{"compound": "ZnCaAsN", "space_group": "P4/nmm, tetragonal", "system": "constrained to the CaNiAsN lattice", "method": "BEEF-vdW", "computed band gap [eV]": 0.00}
{"compound": "1T-SnSe2", "system": "+4.5% strain along [11-20], no Poisson relaxation", "method": "DFT (LDA)", "lowest optical phonon at the zone centre (negative if imaginary) [cm⁻¹]": 124.4}
{"compound": "Sn2MgS3", "space_group": "I4/mmm, tetragonal", "method": "GLLB-SC", "remark": "doubtful", "mean electron mass [electron masses]": 0.24}
{"compound": "SrCu2Sn2", "space_group": "C2/m", "system": "+1% uniaxial strain along [001]", "method": "DFT (PBEsol)", "density of states within about 0.2 eV of the Fermi level [states/eV per atom]": 0.388, "energy relative to the unstrained cell [meV/atom]": 0.574, "uniaxial stress, positive in tension [GPa]": 0.973}